- In2Si2O7 (C2/m), (110) surface, 15.7 Å film: HSE06@PBE electron affinity χ 4.7 eV
- TlAs (F-43m), (110) surface, 11.2 Å film: DFT-PBE electron affinity χ 4.6 eV
- stishovite (SiO₂) (P4₂/mnm, #136), (001) surface, 6.7 Å film: DFT (LDA) electron affinity χ 4.6 eV [observed: SiO2 (phase not stated): electron affinity = 0.9 eV]
- Al₂GaAs₃(010) surface (Imm2, #44), 6.1 Å film: DFT-PBE electron affinity χ 4.8 eV